Computed values

cobalt monoaluminide (CoAl) (#221), biaxial tension, ε<sub>xx</sub> = ε<sub>yy</sub>, σ<sub>zz</sub> = 0, z ⊥ (100)
functional: r2SCAN
remark: run without spin, though a magnetic state lies lower at the highest stress; past the first instability in r2SCAN
relative volume change at 6% biaxial strain: 8.6 %
relative volume change at 8% biaxial strain: 11.8 %
relative volume change at 10% biaxial strain: 15.1 %
relative volume change at 12% biaxial strain: 18.5 %
relative volume change at 14% biaxial strain: 21.8 %
relative volume change at 16% biaxial strain: 25.4 %

Ag3Sn (Pmmn), D0a structure, axes b < c < a, in shear on (010) along [001], other stresses relaxed
functional: r2SCAN
ΔV/V<sub>0</sub> at shear strain γ = 12.2%: 0.6 %
ΔV/V<sub>0</sub> at shear strain γ = 14%: 0.7 %

tantalum monocarbide (TaC) (#225), under uniaxial tension along [111], all other stress components relaxed
functional: r2SCAN
ΔV/V<sub>0</sub> at 1% tensile strain: 0.5 %
ΔV/V<sub>0</sub> at 2.5% tensile strain: 1.2 %
ΔV/V<sub>0</sub> at 5% tensile strain: 2.5 %
ΔV/V<sub>0</sub> at 7.5% tensile strain: 3.8 %
ΔV/V<sub>0</sub> at 10% tensile strain: 5.1 %

SiC (P63mc), wurtzite structure, in tension along [10-10], other stresses relaxed
functional: r2SCAN
ΔV/V<sub>0</sub> at 15% tensile strain: 12.5 %
ΔV/V<sub>0</sub> at 17.5% tensile strain: 15.0 %
ΔV/V<sub>0</sub> at 20% tensile strain: 17.6 %